Crystal  System  Method  Remark  TS energy vs. gas-phase reactant [eV]
reaction MoCp2Cl2* → Mo(cyclo[CCHCHCHCH])CpCl2* + H* on Mo(110) precovered with 11.4 H per nm²  slab area 1.75 × 10⁻¹⁴ cm² per cell  r2SCAN+rVV10//rev-vdW-DF2  the same calculation in rev-vdW-DF2 missed its lab check on clean surfaces' barriers; any barrier to entering the layer is left out  -1.60
reaction Ru(dmpd)2* → Ru(dmpd)* + dmpd* on Ru(0001) precovered with 7.5 O per nm²  1.59 nm² cell, dmpd: 2,4-dimethylpentadienyl  r2SCAN+rVV10//rev-vdW-DF2  the same calculation in rev-vdW-DF2 missed its lab check on clean surfaces' barriers; the barrier may be far too high, as the path may not begin at the reactant's lowest pose; any barrier to entering the layer is left out; DFT didn't follow the whole path; the saddle is mainly another motion than the bond's breaking  -0.76
the reaction HCHO* → HCO* + H* on Rh(111) precovered with 1.3 hfac per nm²  1.57 nm² cell, hfac: hexafluoroacetylacetonate  rev-vdW-DF2  this method missed its lab check on clean surfaces' barriers; any barrier to entering the layer is left out  -1.07
reaction Ir(EtCp)(chd)* → Ir(cyclo[C(CH2CH2)CHCHCHCH])(chd)* + H* on Ir(100)  chd: 1,3-cyclohexadiene  rev-vdW-DF2  this method missed its lab check  -1.04